Computed values

r2SCAN+rVV10//rev-vdW-DF2 run on the reaction acac* + N2H4* → Hacac* + NH2NH* on Ir(100), Hacac: acetylacetone (enol), acac: acetylacetonate (remark: the same calculation in rev-vdW-DF2 missed its lab check; the barrier may be too low, as DFT didn't follow the whole path) finished: ETS − EIS, with the reactants adsorbed separately as the initial state = 0.97 eV
rev-vdW-DF2 run on reaction HfI4* + Si* → HfI3* + SiI* on Si-terminated HfSi(210) (axes b < c < a) (remark: this method missed its lab check) finished: ETS − EIS, with the reactants adsorbed separately as the initial state = 0.48 eV
rev-vdW-DF2 run on the reaction Al(N(CH3)2)2* + ZrBr4* → Al(N(CH3)2)2Br* + ZrBr3* on Al-terminated D023-ZrAl3(110) (remark: this method missed its lab check) finished: ETS − EIS, with the reactants adsorbed separately as the initial state = 0.60 eV
rev-vdW-DF2 run on reaction RuCp2* + O* → Ru(Cp)* + cyclo[CH(O)CHCHCHCH]* on Ru(10-15) precovered with 8.9 O per nm², slab cell with a surface area of 1.69 nm² (remark: this method missed its lab check on clean surfaces' barriers; the layer rearranges into a higher form than its reference, and a lower one may exist; an adsorbate's ring lies on the surface, and has nearly left its metal; the layer rearranges into a lower form than its reference; the layer has a lower arrangement that the search missed; the barrier may be far too high, as the path may not begin at the reactant's lowest pose; the search may have missed a lower arrangement of the layer; the barrier may be too low, as DFT didn't follow the whole path; a lower path may have been missed; only an estimate, as no saddle converged) finished: ETS − EIS, with the reactants adsorbed separately as the initial state = 2.35 eV
rev-vdW-DF2 run on surface reaction between Al(CH3)3* and RhCl(CO)2* giving Al(CH3)3Cl* and Rh(CO)2* on rhodium (100) (remark: this method missed its lab check; DFT didn't follow the whole path; the top lies below the separated reactants or products) finished: ETS − EIS, with the reactants adsorbed separately as the initial state = -0.06 eV
rev-vdW-DF2 run on reaction Cu(hfac)2* + H* → Cu(hfac)* + Hhfac* on Cu(111), Hhfac: hexafluoroacetylacetone (enol), hfac: hexafluoroacetylacetonate (remark: this method missed its lab check; a lower path, on which other bonds change too, may exist; a lower minimum lies just before the saddle; only an estimate, as no saddle converged) finished: ETS − EIS, with the reactants adsorbed separately as the initial state = 1.10 eV
optB88-vdW//rev-vdW-DF2 run on step H2O* + I* → HI* + OH* on the η2-CuAl(001) surface terminated by Al/Cu (setting b < c < a) (remark: the same calculation in rev-vdW-DF2 missed its lab check; a lower minimum lies just before the saddle) finished: ETS − EIS, with the reactants adsorbed separately as the initial state = 1.01 eV
r2SCAN+rVV10//rev-vdW-DF2 run on WF6* + Zn* → WF5* + ZnF* on W(110) (remark: the same calculation in rev-vdW-DF2 missed its lab check; an adsorbed state has a lower form, perhaps behind a barrier; only an estimate, as no saddle converged; further bonds break past the saddle; the top lies below the separated reactants or products) finished: ETS − EIS, with the reactants adsorbed separately as the initial state = -0.04 eV
r2SCAN+rVV10//rev-vdW-DF2 run on reaction Mo(PhEt)2* + O* → Mo(PhEt)* + cyclo[C(CH2CH3)(O)CHCHCHCHCH]* on Mo(321) precovered with 7.8 O per nm², 1.67 nm² cell, PhEt: ethylbenzene (remark: the same calculation in rev-vdW-DF2 missed its lab check on clean surfaces' barriers; a pose with a barely broken bond is lower; an adsorbate's ring lies on the surface, and has nearly left its metal; an adsorbed state may be short-lived; the layer rearranges into a higher form than its reference, and a lower one may exist; the barrier may be far too high, as the path may not begin at the reactant's lowest pose; the path may rise further; the barrier may be too low, as DFT didn't follow the whole path; a lower path may have been missed; only an estimate, as no saddle converged) finished: ETS − EIS, with the reactants adsorbed separately as the initial state = 4.75 eV
optB88-vdW//rev-vdW-DF2 run on reaction H2O* + I* → HI* + OH* on Mo/Si-terminated tetragonal MoSi2(110) (remark: the same calculation in rev-vdW-DF2 missed its lab check) finished: ETS − EIS, with the reactants adsorbed separately as the initial state = 0.89 eV
RPBE//rev-vdW-DF2 run on reaction of adsorbed Al(C2H5)3 with adsorbed CuI to form adsorbed Al(C2H5)3I and an adsorbed copper atom on Al/Cu-terminated θ-CuAl2(101) (remark: only an estimate, as no saddle converged) finished: ETS − EIS, with the reactants adsorbed separately as the initial state = 1.27 eV
rev-vdW-DF2 run on reaction Ni(acac)* + H* → Ni* + Hacac* on Al-terminated Ni2Al3(10-11), Hacac: acetylacetone (enol), acac: acetylacetonate (remark: this method missed its lab check; the barrier may be far too high, as the path may not begin at the reactant's lowest pose; only an estimate, as no saddle converged) finished: ETS − EIS, with the reactants adsorbed separately as the initial state = 2.06 eV
RPBE//rev-vdW-DF2 run on Ta(CH3)3Cl2* + H* → Ta(CH3)2Cl2* + CH4* on Si-terminated TaSi2(10-12) with a H precoverage of 13.8 per nm², slab cell with a surface area of 1.53 nm² (remark: the surface itself rearranges; the layer rearranges into a higher form than its reference, and a lower one may exist) finished: ETS − EIS, with the reactants adsorbed separately as the initial state = 1.76 eV
RPBE//rev-vdW-DF2 run on reaction ScCp2* + H* → Sc(Cp)* + CpH* on Sc/Si-terminated ScSi(010) (axes c < a < b) (remark: the path's real top is probably higher; only an estimate, as no saddle converged) finished: ETS − EIS, with the reactants adsorbed separately as the initial state = 2.44 eV
optB88-vdW//rev-vdW-DF2 run on reaction Ru(Me-amd)2(CO)2* + H* → Ru(Me-amd)(CO)2* + HMe-amd* on Ru/Si-terminated CsCl-type RuSi(110), HMe-amd: N,N'-dimethylacetamidine, Me-amd: N,N'-dimethylacetamidinate (remark: the same calculation in rev-vdW-DF2 missed its lab check; the saddle is only one stage's, and another may be higher; the barrier may be far too high, as the path may not begin at the reactant's lowest pose; DFT didn't follow the whole path) finished: ETS − EIS, with the reactants adsorbed separately as the initial state = 0.66 eV
rev-vdW-DF2 run on the reaction Si2H6* + Br* → SiH3SiH2* + HBr* on Si-terminated tetragonal WSi2(112) precovered with 6.4 Br per nm², 1.24 nm² cell (remark: this method missed its lab check on clean surfaces' barriers; the surface itself rearranges; the layer rearranges into a higher form than its reference, and a lower one may exist; the layer has a lower arrangement that the search missed) finished: ETS − EIS, with the reactants adsorbed separately as the initial state = 2.06 eV
r2SCAN+rVV10//rev-vdW-DF2 run on N2H4* + I* → NH2NH* + HI* on the N-terminated ε-TaN(10-11) surface (remark: the same calculation in rev-vdW-DF2 missed its lab check) finished: ETS − EIS, with the reactants adsorbed separately as the initial state = 1.72 eV
rev-vdW-DF2 run on the reaction Hf(N(CH3)2)4(NH)* + H* → Hf(N(CH3)2)3(NH)* + HN(CH3)2* on Hf/N-terminated HfN(100) (remark: this method missed its lab check; a much lower path may exist) finished: ETS − EIS, with the reactants adsorbed separately as the initial state = 1.91 eV
rev-vdW-DF2 run on reaction Ti(N(CH3)2)2Cl2* + H* → Ti(N(CH3)2)Cl2* + HN(CH3)2* on Al-terminated Al3Ti(110) precovered with 17.1 H per nm², slab cell with a surface area of 1.4 nm² (remark: this method missed its lab check on clean surfaces' barriers; the layer rearranges into a higher form than its reference, and a lower one may exist; the surface itself rearranges; the search may have missed a lower arrangement of the layer) finished: ETS − EIS, with the reactants adsorbed separately as the initial state = 1.37 eV
optB88-vdW//rev-vdW-DF2 run on Si2H6* + Cl* → SiH3SiH2* + HCl* on Si-terminated CoSi2(111) with a Cl precoverage of 9.0 per nm², slab cell with a surface area of 1.12 nm² (remark: the same calculation in rev-vdW-DF2 missed its lab check on clean surfaces' barriers; the surface itself rearranges; the layer rearranges into a higher form than its reference, and a lower one may exist; the barrier may be too high, as the path starts above the reactants' lowest state; may include a further rebuilding of the surface) finished: ETS − EIS, with the reactants adsorbed separately as the initial state = 2.74 eV
RPBE//rev-vdW-DF2 run on reaction Ni(tmeda)Cl2* + Si* → Ni(tmeda)Cl* + SiCl* on Ni/Si-terminated NiSi(010) (axes b < a < c), tmeda: tetramethylethylenediamine (remark: a lower minimum lies just before the saddle; may include a sideways shift of the top layer, which this method favours; only an estimate, as no saddle converged; further bonds break past the saddle) finished: ETS − EIS, with the reactants adsorbed separately as the initial state = 0.09 eV
rev-vdW-DF2 run on elementary step cyclo[CCHCH2CH2CHCHCH2CH]* + O* -> cyclo[CCH2CH2CHCCHCH2CH]* + OH* on the Pt(111) surface (remark: this method missed its lab check) finished: ETS − EIS, with the reactants adsorbed separately as the initial state = 1.29 eV
optB88-vdW//rev-vdW-DF2 run on reaction TiCpCl3* + SiCl3* → TiCpCl2* + SiCl4* on Si/Ti-terminated Ti5Si3(0001) (remark: the same calculation in rev-vdW-DF2 missed its lab check; the program warned about an electronic state; close to its periodic image, so may depend on the cell's size; only an estimate, as no saddle converged) finished: ETS − EIS, with the reactants adsorbed separately as the initial state = 1.81 eV
optB88-vdW//rev-vdW-DF2 run on reaction H2O* + O* → 2 OH* on Si/Ti-terminated C54-TiSi2(131) (axes a < b < c) (remark: the same calculation in rev-vdW-DF2 missed its lab check) finished: ETS − EIS, with the reactants adsorbed separately as the initial state = 0.49 eV
optB88-vdW//rev-vdW-DF2 run on reaction H2* + I* → HI* + H* on Al-terminated Al3Ta(110) precovered with 6.5 I per nm², slab cell with a surface area of 1.4 nm² (remark: the same calculation in rev-vdW-DF2 missed its lab check on clean surfaces' barriers; the layer rearranges into a higher form than its reference, and a lower one may exist; an adsorbed state may be short-lived; the layer has a lower arrangement that the search missed; only an estimate, as no saddle converged) finished: ETS − EIS, with the reactants adsorbed separately as the initial state = 1.15 eV
RPBE//rev-vdW-DF2 run on MoF5* + H* → MoF4* + HF* on Si-terminated Mo3Si(110) with a H precoverage of 14.8 per nm², slab cell with a surface area of 1.35 nm² (remark: the layer rearranges into a higher form than its reference, and a lower one may exist; it may split as it lands; only an estimate, as no saddle converged) finished: ETS − EIS, with the reactants adsorbed separately as the initial state = 1.95 eV
rev-vdW-DF2 run on CH3NC(CH3)O* + O* → CH3C(O)NCH2* + OH* on Co(0001) (remark: this method missed its lab check) finished: ETS − EIS, with the reactants adsorbed separately as the initial state = 1.27 eV
optB88-vdW//rev-vdW-DF2 run on formation of CH3CH(CH3)CH3* and Al* from Al(CH3CH(CH2)CH3)* and H* on the Al/Ru-terminated (110) surface of RuAl (remark: the same calculation in rev-vdW-DF2 missed its lab check) finished: ETS − EIS, with the reactants adsorbed separately as the initial state = 1.74 eV